Computed values

| crystal | symmetry | system | method | remark | result |
|---|---|---|---|---|---|
| bixbyite Y2O3 | - | H–N defect pair (H_{i}–N_{O}), charge +1, spin 1/2, about C1 symmetry, nucleus: O with 4 Y at 2.19 to 2.31 Å, 4.55 Å from the atom with the most spin | r2SCAN on HSE06 geometries | this charge is never the stable one; in a test radical the isotropic part was over 25% off the all-electron value | ¹⁷O A_iso -5.88 MHz; ¹⁷O anisotropic HFCC A_aniso (A∥ = A_iso + 2A_aniso) -5.85 MHz |
| V_O with added N near the a-ZrO2/a-SiO2 interface | - | depth in a-ZrO2 = 1.2 Å, relative to interface 1 | HISS | one site in one model; a metastable level in HSE06; the defect moves or rebonds away from this site; includes a wider rearrangement of the stack; an unsure charge correction; the same calculation in HSE06 missed its lab check | thermodynamic transition level ε(+4/+3) relative to the valence band maximum of amorphous ZrO2 3.81 eV; thermodynamic transition level ε(+3/+2) relative to the valence band maximum of amorphous ZrO2 2.76 eV |
| rutile TiO2 | P42/mnm | Ta substituting for Ti (Ta_{Ti}), charge 0, spin 1/2, about C2v symmetry, nucleus: Ti with 6 O at 2.00 to 2.03 Å, with the most spin | HSE06 | not checked against measurements; the defect's images may have set the spin's place | e²qQ/h of ⁴⁷Ti 34.2 MHz; η_EFG 0.07 |
| adsorbed HCOOH on the rhodium (211) surface already bearing 1.7 methylcyclopentadienyl groups per square nanometer | - | slab area 1.78 × 10⁻¹⁴ cm² per cell | rev-vdW-DF2 | this method missed its lab check on clean surfaces; the layer has a lower arrangement that the search missed | chemisorption or physisorption energy (negative if bound) -1.02 eV |
| MgF2 (110) | - | ligand transfer F* + AlCl2(CH3) → Cl* + AlFCl(CH3), which hands Cl to a top Mg atom (originally bonded to 5 F), periodic surface cell, 1.58 nm² in area | r2SCAN+rVV10 | this method missed its lab check on barriers; no saddle was found; the ligand ends on another atom | intrinsic activation energy (relative to the adsorbed reactant) 2.45 eV |
| 5-layer MoSe2 stacked as AbA BcB CaC AbA CaC (anion sites upper case, cation sites lower case) | - | site letters run upward through the stack, cations lowercase and anions uppercase | rev-vdW-DF2 | not checked against measurements | VBM relative to the vacuum level above -5.211 eV; conduction band edge with respect to the vacuum level above the slab -4.332 eV |
| beta-Ga2O3 | C2/m | Fe on Ga's site next to Li on Ga's site, charge -1, spin 2, on the Ga site with 4 O at a mean 1.84 Å and the Ga site with 6 O at a mean 2.00 Å, about C1 symmetry, nucleus: O with 2 Ga at 1.86 to 1.94 Å and 1 Fe at 1.95 Å, 1.95 Å from the atom with the most spin | HSE06 | - | ¹⁷O A_iso -16.8 MHz; ¹⁷O anisotropic HFCC A_aniso (A∥ = A_iso + 2A_aniso) -2.97 MHz; quadrupolar coupling constant χ of oxygen-17 4.63 MHz; η_EFG 0.29; spin-up minus spin-down electron count in the atom's Voronoi cell 0.137 electrons; l = 0 projected spin population in the atom's PAW sphere 0.008 electrons |
| hydroxylated hexagonal La2O3(0001), with 10.0 OH per nm² | - | O atom (in C2H3O2; bonded to C, and to La of the surface; accepting an H bond from O; one of 2 alike) of reacted acetic acid (split into C2H3O2 (on La) and H (on O)), coverage 0.83 per nm² | r2SCAN ΔSCF on r2SCAN+rVV10 geometries | its lab check passed, but had no case like this; one of several forms of this termination; the surface is metastable, as it has a lower form; the substrate's O line converged slowly; other products may be lower; a little less sure, as it converged slowly | XPS chemical shift of O 1s from the substrate component 3.27 eV; core-hole screening contribution to the O 1s BE shift relative to the substrate signal 1.53 eV |
| SiH3N(CH3)2 adsorbed on Si-terminated CoSi2(111) precovered with 1.3 iPr-amd per nm² | - | 1.49 nm² cell, iPr-amd: N,N'-diisopropylacetamidinate | rev-vdW-DF2 | this method missed its lab check on clean surfaces; it may split as it lands | chemisorption or physisorption energy (negative if bound) -0.30 eV |
| lone W atom adsorbed on Ag(111) with both in-plane lattice constants expanded by 1.5% | - | - | r2SCAN+rVV10 | - | nearest-neighbour distance to Ag at the saddle point for the most facile hop 2.69 angstrom; zTS − z_top(clean) for the lowest-barrier hop 2.05 angstrom; q_Bader at the saddle point of the easiest hop 0.24 e; magnitude of the adatom's Hirshfeld spin moment at the transition state of the lowest-barrier hop 4.33 Bohr magnetons |
| non-crystalline InGaZnO4 formed by cooling at 3 kelvin per picosecond | - | O atom (bonded to 2 In and 1 Zn; 3.64 Å from the defect) at an O vacancy with one H 4.4 Å away (charge +1; as H on metal; the missing O was bonded to 2 Ga and 1 Zn; the metals nearest to the vacant site are Ga at 1.8 Å, Ga at 2.0 Å, Zn at 2.7 Å, Zn at 2.9 Å and Zn at 3.2 Å) | LAK on r2SCAN geometries | such values missed their lab check; a learned potential made the glass | ¹⁷O quadrupole coupling constant (C_Q) 4.27 MHz |
| m-HfO2 | - | W–Sn defect pair (W_{Hf}–Sn_{Hf}), charge 0, spin 1, about C1 symmetry, nucleus: Hf with 7 O at 2.04 to 2.25 Å, 3.41 Å from the atom with the most spin | r2SCAN on HSE06 geometries | - | spin-up minus spin-down electron count in the atom's Voronoi cell 0.004 electrons |
| BN | F-43m | Cr on B's site, charge 0, spin 3/2, about C2v symmetry, nucleus: B with 4 N at 1.53 to 1.58 Å, 2.66 Å from the atom with the most spin, mean of 4 alike | PBEsol on HSE06 geometries | - | a_iso(¹¹B) 6.54 MHz; b(¹¹B) (A∥ = a + 2b) 1.23 MHz; spin-up minus spin-down electron count in the atom's Voronoi cell 0.022 electrons |
| reaction Al(EtCp)Cl* → Al(EtCp)* + Cl* on Al-terminated NiAl(100) | - | - | rev-vdW-DF2 | this method missed its lab check; an adsorbate's ring lies on the surface, and has nearly left its metal | barrier height from the adsorbed reactant to the transition state 0.40 eV |
| C-type Sc2O3 | - | diffusion of the Al_{Sc}-V_{Sc} complex, path: the lowest for long-range travel, charge -3 | r2SCAN | a rival form or path lies close; the pair may not be bound; not checked against measurements | ΔVm (> 0 if the migration barrier rises under compression) 0.3 Å3; rate of change of the diffusion barrier with equibiaxial tensile strain in the (001) plane, lowest value over orientations -117 meV/%; strain derivative of the migration barrier for biaxial strain in the (001) plane (tensile positive), maximum over orientations 122 meV/%; min. dE_m/dε over orientations (uniaxial stress ∥ [110], tensile ε > 0) -90 meV/%; max. dE_m/dε over orientations (uniaxial stress ∥ [110], tensile ε > 0) 82 meV/% |
| the reaction WO2Cl* → WO2* + Cl* on Si-terminated tetragonal WSi2(112) precovered with 12.9 O per nm² | - | 1.24 nm² cell | rev-vdW-DF2 | this method puts whole depositions too far uphill; the surface itself rearranges; the layer rearranges into a higher form than its reference, and a lower one may exist; may include a further rebuilding of the surface | surface reaction energy ΔE, each adsorbate in its own cell 0.12 eV |
| gaseous MePO3H2 | - | name: methylphosphonic acid | G0W0@ωB97X-D3(BJ)//ωB97X-D3(BJ) | not checked against measurements | electron binding energy of occupied level 11, numbered downward from the highest with degenerate levels taken together 20.9 eV; electron binding energy of occupied level 12, numbered downward from the highest with degenerate levels taken together 24.3 eV; electron binding energy of occupied level 13, numbered downward from the highest with degenerate levels taken together 30.1 eV; electron binding energy of occupied level 14, numbered downward from the highest with degenerate levels taken together 32.5 eV; electron binding energy of occupied level 15, numbered downward from the highest with degenerate levels taken together 33.7 eV |
| HfH(NH2)Cl2(ads) → HfH(NH2)Cl(ads) + Cl(ads) on HfN(100) with mixed Hf/N termination | - | - | r2SCAN+rVV10//rev-vdW-DF2 | this method puts whole depositions too far uphill | surface reaction energy ΔE, each adsorbate in its own cell 0.66 eV |
| oxidation of the Si–Ge bond in SiGe (modeled by the cluster SiH(GeH3)2-GeH3) by H2O2 combined with HCl in aqueous solution | - | concerted oxidation pathway, 3 extra explicit waters, 1 mol L⁻¹ pre-associated etchant | r2SCAN-D4/SMD//B3LYP-D4 | this method missed its lab check; another saddle is lower in this method; ωB97M-V's barriers for Ge and SiGe are far above those from measured etch rates | Gibbs free energy barrier at 25 °C (largest rise from the reactants or any preceding minimum) 108.4 kJ mol⁻¹; log10 of the Eyring rate constant per bond (s⁻¹) at 25 °C and 1 M preassociated etchant -6.2 |
| magnesium aluminum oxide (MgAl2O4) | Fd-3m | spinel structure, shear on (111) along [-1-12], other stresses relaxed | r2SCAN | - | elastic strain energy per atom at a shear strain of 1.4% 0.5 meV per atom; elastic strain energy per atom at a shear strain of 3.5% 2.9 meV per atom; elastic strain energy per atom at a shear strain of 7% 12.0 meV per atom; elastic strain energy per atom at a shear strain of 10.5% 27.7 meV per atom; elastic strain energy per atom at a shear strain of 14% 50.0 meV per atom; elastic strain energy per atom at a shear strain of 17.5% 78.7 meV per atom |
| 3C-SiC | F-43m | Si on C's site, 3C polytype, charge +1, spin 1/2, about Cs symmetry, nucleus: Si with 3 C at 1.85 Å and 1 Si at 2.24 Å, 2.24 Å from the atom with the most spin | DD-PBE0 on HSE06 geometries | the isotropic part lacks core polarization | ²⁹Si Fermi contact term -3.11 MHz; silicon-29 dipolar hyperfine coupling constant (A∥ − A_iso)/2 -22.5 MHz |
| corundum (Al2O3) | - | vacancy–N defect pair (V_{O}–N_{O}), total magnetic moment 1 μB for q = 0 and 0 μB for q = -1 | DD-r2SCAN | such values missed their lab check | vertical emission energy for radiative capture of an electron by the defect in charge state 0 2.61 eV; vertical absorption energy for exciting an electron from the defect at charge -1 to the conduction band 5.97 eV; photon energy of vertical emission on hole capture at charge -1, if radiative 4.18 eV; vertical photoionisation energy for hole release from charge state 0 7.54 eV |
| gallium zinc oxide (amorphous, 1 Ga per 2 Zn) | - | O atom (bonded to 4 Zn; 3.65 Å from the defect) at an O vacancy (charge +2; the missing O was bonded to 4 Zn; nearest metals Zn at 1.9 Å, Zn at 2.1 Å, Zn at 2.4 Å, Zn at 3.0 Å and Zn at 3.3 Å) | r2SCAN | such values missed their lab check; a learned potential made the glass | ¹⁷O quadrupole coupling constant (C_Q) 1.87 MHz; quadrupolar asymmetry 0.34 |
| single Rh adatom on the Zn(0001) surface | - | - | PBEsol | the same calculation in r2SCAN+rVV10 missed its lab check on metal adatoms; the adatom is partly embedded, or the surface buckles under it | adatom adsorption energy, E_ads = E(slab+atom) − E(slab) − E(atom) -5.025 eV |
| elementary step HCHO* → CH2* + O* over Ru(0001) in the presence of 1.3 adsorbed PhEt molecules per nm² | - | 1.59 nm² cell, PhEt: ethylbenzene | rev-vdW-DF2 | not checked against measurements | surface reaction energy ΔE, each adsorbate in its own cell -1.05 eV |
| m-ZrO2(-111) (clean) | - | reaction ZnEt* → Zn* + Et* (further dissociation; following ZnEt2 → ZnEt* + Et*; the grafted Zn is bonded to one O of the surface), slab model with a 1.33 nm² lateral cell | RPBE//r2SCAN+rVV10 | not checked against measurements | ΔrE 2.59 eV |
| indium zinc oxide (amorphous, 5 In per 1 Zn) | - | O atom (bonded to 4 In; 2.84 Å from the defect) at interstitial H (charge +1; as a hydroxyl; nearest metals In at 2.6 Å, In at 2.6 Å, In at 2.6 Å, In at 2.8 Å and In at 3.4 Å) | LAK on r2SCAN geometries | such values missed their lab check; a learned potential made the glass; the sign means little, as η is near 1 | ¹⁷O quadrupole coupling constant (C_Q) -2.56 MHz |
| the aqueous cleavage of the Ti-N bond of TiF3-NH2 (a cluster model of the oxidised surface of a nitride of Ti) by H2O2 (keeping its O-O bond) | - | 3 further explicit waters, etchant at 1 mol/L, a path on which the metal first binds the new group | ωB97M-V/SMD//B3LYP-D4 | this method missed its lab check; no saddle was found, so a constrained structure stands in for it; includes the metal's uptake of water; the metal may hold too few waters | relative Gibbs energy of TS1 (Ti-O formation, 25 °C, separated reactants taken as zero) -70.8 kJ mol⁻¹ |
| free-standing fluorite-type CeO2 (Fm-3m) nanosheet with (111) faces and 6 cation layers | - | 1×2 cell, bare, 2 Gd on Ce sites and 1 O vacancy per 102 Å² cell, dopants in the outermost cation layer | r2SCAN+rVV10 | this method missed its lab check | segregation energy relative to the film center (negative if favorable) -0.096 eV per Gd |
| amorphous phase of In-Ga-Zn-O with 2:1:2 cation stoichiometry | - | O atom (bonded to 3 In and 1 Zn; 3.45 Å from the defect) at an O vacancy (charge 0; the missing O was bonded to 2 In and 2 Ga; nearest metals In at 1.9 Å, Ga at 2.1 Å, Ga at 2.2 Å, In at 2.4 Å and Zn at 2.9 Å) | r2SCAN | such values missed their lab check; a learned potential made the glass; it may ionize in a larger cell | ¹⁷O quadrupole coupling constant (C_Q) 4.38 MHz; quadrupolar asymmetry 0.07 |
| amorphous phase of In-Ga-Zn-O with 1:3:6 cation stoichiometry | - | O atom (bonded to 2 Ga and 2 Zn; 3.18 Å from the defect) at an O vacancy (charge 0; the missing O was bonded to 2 Ga and 1 Zn; nearest metals Ga at 1.5 Å, Ga at 1.6 Å, Zn at 2.4 Å, Ga at 3.3 Å and Zn at 3.5 Å) | r2SCAN | not checked against measurements; a learned potential made the glass; with the core hole its sign may differ | O 1s binding energy shift in the initial-state approximation, relative to the O mean in the pristine film 1.40 eV; initial-state contribution to the O 1s binding energy shift, referenced to the same atom with no defect present 0.25 eV |
| silicon (111) surface, fully fluorine-terminated with one F per top Si atom, after adsorbing 3.5 F per nm² | - | periodic surface cell, 1.15 nm² in area | r2SCAN+rVV10 | a rebuilt layer, which a real surface needn't reach | mean Bader charge before the modification, lifted surface Si bonded to 1 F of the added atoms 0.88 e; average Bader charge after modification on lifted surface Si bonded to 1 added F 2.44 e |